compound & space group & case & functional & remark & result \\
\hline
F on N's site with added H near the interface of Si3N4 on the polar faces of GaN & - & distance from interface 1 1.2 Å, within GaN, (0001) Ga-face in contact with Si3N4 & r2SCAN & one site in one model; its depth differs with its charge; not checked against measurements & passivation reaction energy relative to H2 molecules, with the Fermi level at GaN midgap (negative if exothermic) 0.06 eV \\
Ga1 Sb1 & #216 & Ga knock-on, one 7.57 eV recoil event along [0.27 -0.77 1] in a 144-atom cell at 0 K, 4-fold coordinated by Sb, launched 48° from the vector to a bonded neighbour, initial line of flight passing 1.1 Å from the Ga atom 4.2 Å ahead & r2SCAN molecular dynamics & - & elapsed time t at peak PE 232.9 fs; recoil atom displacement at peak potential energy 4.47 Å; minimum Ga–Ga pair separation r_min attained in the simulation box 2.54 Å; minimum Ga–Sb distance reached in the cell 2.20 Å; minimum Sb–Sb pair separation r_min attained in the simulation box 3.19 Å \\
a-GaZnO (Ga:Zn = 2:1) & - & O atom (neighbours Ga at 1.86 Å (which has 4 O), Zn at 1.96 Å (2 O), Zn at 1.98 Å (5 O); 3.47 Å from the defect) at an O vacancy holding one H (charge -1; as H on metal; the missing O was bonded to 2 Ga and 1 Zn; nearest metals Ga at 1.4 Å, Zn at 1.8 Å, Ga at 2.2 Å, Ga at 3.1 Å and Ga at 3.2 Å) & r2SCAN & not checked against measurements; a learned potential made the glass; metals trap two of the electrons; without the cell's charged background, about 0.2 eV higher per unit of positive charge; with the core hole its sign may differ & O 1s binding energy shift in the initial-state approximation, relative to the O mean in the pristine film -0.32 eV; defect-induced initial-state shift in the O 1s binding energy of the same atom -0.74 eV \\
C1 Si1 & #186 & P_Si at the C core of the vacancy-type Frank partial, 4H polytype, b = 1/4[0001], line direction ⟨11-20⟩, fault plane (0001), lowest-energy core found, one defect every 12.3 Å along the line & HSE06 on r2SCAN geometries & the same calculation in r2SCAN missed its lab check in Si & binding energy to the dislocation in charge state +1 (positive = attractive) 0.62 eV \\
pristine Ru(0001) slab & - & band of the up-and-down vibration of H bonded to three Ru (mixed with the in-plane vibration of H bonded to three Ru; one mode per cell) at the reacting site after the step C5H5* → C5H4* + H* (earlier: Cp is adsorbed alone), 1.0 nm² supercell & rev-vdW-DF2 & not checked against measurements; the product may have lower forms & integrated IR absorption intensity per cell, polarised along the surface normal 0.0 km/mol \\
amorphous Si:H at 10 at.% H concentration (cell composition H12Si108) & - & reaction Si-H + HBr → Si-Br + H2 of one molecule with one Si-H bond, attack on Si at one representative 1.5 Å bond, its nearest-neighbour distances being 1.50 Å to H and 2.33, 2.35 and 2.48 Å to Si, with the outgoing H attached to 1 Si & r2SCAN+rVV10 & this method missed its lab check on reaction energies; a learned potential made the glass; some cells of the glass have a lower form & net reaction energy (zero at infinitely separated molecule and glass, byproduct evolved as free gas, exothermic negative) -0.33 eV \\
pristine palladium (111) substrate & - & Si atom (in Cl2Si; bonded to 2 Cl, and to 3 Pd of the surface) of reacted SiH2Cl2 (split into Cl2Si (on Pd) and 2 × H (on Pd)), surface coverage 0.95 nm⁻² & r2SCAN ΔSCF on r2SCAN+rVV10 geometries & not checked against measurements; other products may be lower & vacuum-referenced Si 2p3/2 binding-energy shift (work function of the adsorbate-free surface added) vs. gas-phase SiH2Cl2 (Si bonded to 2 H and 2 Cl) -2.97 eV; Si 2p3/2 initial-state CLS (vs. Si bonded to 2 H and 2 Cl in gas-phase SiH2Cl2, adsorbate-free surface work function added) 0.51 eV; final-state (screening) part of the Si 2p3/2 shift (relative to Si bonded to 2 H and 2 Cl in gaseous SiH2Cl2, after adding the adsorbate-free surface's work function) -3.48 eV \\
gaseous Mn(CF3)(CO)4 & - & name: tetracarbonyl(trifluoromethyl)manganese & binary-encounter-Bethe (BEB) theory on Hartree-Fock orbitals with an ωB97M-V threshold & not checked against measurements & electron-impact TICS at 70 eV 15.7 Å²; electron-impact TICS at 100 eV 16.8 Å²; electron-impact TICS at 200 eV 15.4 Å²; electron-impact TICS at 500 eV 10.1 Å²; electron-impact TICS at 1000 eV 6.46 Å² \\
polar orthorhombic (Pca21) Hf0.5Zr0.5O2 with Mg on 6.25% of the cation sites and compensating vacancies on 3.12% of the O sites & - & film orientation (111), biaxial strain +2%, one Hf15Zr15Mg2O62 SQS, switching path: uniform, via tetragonal & r2SCAN+rVV10 & the tetragonal structure is distorted & volume per cation at the transition state 33.93 Å3; calculated band-gap energy (at the transition state) 4.4 eV \\
antiferroelectric PbZrO3 & - & K_{Zr} & HSE06 & the host's gap is unsure & E(−/3−) - E_VBM 0.91 eV; E_CBM - E(−/3−) 3.02 eV \\
gaseous HfClBr2 & - & name: dibromochlorohafnium & binary-encounter-Bethe (BEB) theory on G0W0 levels//ωB97X-D3(BJ) & not checked against measurements & electron-impact TICS at 50 eV 16.0 Å²; electron-impact TICS at 70 eV 16.2 Å²; electron-impact TICS at 100 eV 15.2 Å²; electron-impact TICS at 200 eV 11.5 Å²; electron-impact TICS at 500 eV 6.48 Å²; electron-impact TICS at 1000 eV 3.87 Å² \\
gaseous PH2Me & - & name: methylphosphine & binary-encounter-Bethe (BEB) theory on G0W0 levels//ωB97X-D3(BJ) & not checked against measurements & electron-impact TICS at 10 eV 0.0453 Å²; electron-impact TICS at 12 eV 0.442 Å²; electron-impact TICS at 15 eV 1.35 Å²; electron-impact TICS at 20 eV 3.29 Å²; electron-impact TICS at 30 eV 5.91 Å²; electron-impact TICS at 50 eV 7.69 Å² \\
Al1 Mo3 & #223 & Be_{Mo}, chemical potentials bounded by the elemental phases or spontaneous vacancy formation, competing compounds not considered & PBEsol on r2SCAN geometries & not checked against measurements & Be impurity formation energy in the Mo-rich limit, referenced to bulk Be 1.71 eV; Be impurity formation energy in the Al-rich limit, referenced to bulk Be 1.39 eV \\
ZnO in the flat-layer P6_3/mmc-type hexagonal structure (planarity imposed), cation sites 4.17% occupied by Ge and 4.17% vacant for charge neutrality & - & fully relaxed, single Zn44Ge2O48 SQS & HSE06 on r2SCAN+rVV10 geometries & not checked against measurements & VBO vs. wurtzite phase, anion-site alignment -0.20 eV; shift of the conduction band minimum from its wurtzite-phase value, referenced to the anions 0.02 eV \\
Si(OEt)4 adsorbed on a free monolayer of MoS2, with one top S in 16 missing & - & adsorbed as the whole molecule, 0.72 per square nanometre & r2SCAN+rVV10 & not checked against measurements & adsorption energy, defined as E(adsorbate/surface) − E(surface) − E(free adsorbate) -0.77 eV \\
C-type Dy2O3 & - & Ba_{Dy}, Wyckoff 8a site, 6-fold coordinated by O, mean neighbour distance 2.28 Å & DD-RSH-CAM & a further charge may be stable; this method missed its lab check & upper limit of the stable charge-state range 1 e; lower end of the stable charge-state range -1 e \\
pristine (111) facet of Pt & - & ordered monolayer of the phosphonic acid C8H19O3P (R-PO(OH)2 → RPO3H* + ½ H2, R = octyl), grafting density 5 molecules/nm², 1 per simulation cell & r2SCAN+rVV10 on rev-vdW-DF2 geometries & not checked against measurements & work function of the surface without the monolayer 5.84 eV \\
bare cubic TaN(100), distorted & - & etch step *NH2 + *NH → *N + NH3(g) (NH3 forming from NH2 and a neighbouring NH; once the site has reacted with 3 HCl), surface unit cell of 1.54 nm² & r2SCAN+rVV10 & its electronic state is in doubt; other bonds change too; the ideal slab's distortion is peculiar to this cell; the reference surface relaxed to a lower form; the saddle covers only a later part of the step & nitrogen-hydrogen distance in the transition-state geometry, for the bond that forms 1.42 Å; N-H separation at the saddle point (bond broken in the reaction) 1.23 Å; N-Ta interatomic distance at the saddle point, shorter of two bonds the reaction breaks 2.10 Å; N-Ta distance at the transition state, a bond that the reaction breaks, longer of two 3.65 Å; lower bound on the imaginary frequency of the transition state 1393 1/cm \\
wurtzite-structure GaN containing 16.7 at.% magnesium and 16.7 at.% tin relative to total cations & - & fully relaxed, single Ga32Mg8Sn8N48 SQS & r2SCAN+rVV10 & - & average Z*_Born(N) for directions perpendicular to c -2.62 e; mean Z*∥(N), parallel to c -2.76 e \\
gas-phase dissociative ionization e⁻ + YCp2Br → YCp2⁺ + Br + 2 e⁻ & - & - & ωB97M-V//ωB97X-D3(BJ) & not checked against measurements & thermodynamic energy threshold E_thr at 0 K 9.59 eV \\
gas-phase adduct of Zr(NH2)Cl3 with NH3 preceding protonolysis to Zr(NH2)2Cl2 and HCl & - & S = 0 & PW6B95-D3(BJ)//ωB97X-D3(BJ) & not checked against measurements & enthalpy relative to the separated reactants at 298 K -81.6 kJ/mol \\
Ge(100)(2×1) with two Br atoms per dimer (one on each Ge) & - & etch step (*Ge)2GeBr2 → the surface without it + GeBr2(g) (GeBr2 leaving; once the site has reacted with 1 Br2), 1.28 nm² supercell & r2SCAN+rVV10 & this method missed its lab check on barriers; a lower path may exist; includes the strain of a crowded layer; one ligand starts as a bridge to another atom; other bonds change too & energy barrier 0.67 eV; energy barrier for the back reaction from the adsorbed product complex 0.56 eV; overall activation barrier including desorption (largest uphill energy difference from any state to a later one) 0.67 eV \\
a-SiOCN (11 at.% H, Si40O40N18C10H14 supercell) & - & reaction Si-O + H2S → Si-SH + H-O of one molecule with one Si-O bond, for one 1.63 Å Si–O bond chosen for its low-energy transition state, attacked Si coordinated by 4 O, leaving O by 2 Si, Si–O–Si angle 144° & r2SCAN on r2SCAN+rVV10 geometries & the same calculation in r2SCAN+rVV10 missed its lab check on reaction energies; the glass is a bond-switching model & ΔrE relative to the infinitely separated molecule and glass, negative if exoergic 0.40 eV \\
c-BN:Mg (F-43m) with Mg_B on 6.25% of B sites, 5.3×10²¹ cm⁻³ & - & regularly spaced neutral dopants, constrained to the pristine r2SCAN cell, no SO coupling & r2SCAN & the same calculation in HSE06 missed its lab check & calculated ΔEg on doping (host-like band edges) -0.271 eV \\